Formula, Case, Functional, Remark, Reaction barrier [eV], "max_(i<j) (E_j − E_i) along the reaction path, including desorption [eV]"
Re(0001) with 1.0×10¹⁴ F/cm² on its terrace, "etch step *ReO3 + *F → ReO3F(g) (the Re is an adatom, and takes F from the terrace), A = 1.05 nm² per surface cell", RPBE//r2SCAN+rVV10, not checked against measurements, 0.69, 0.75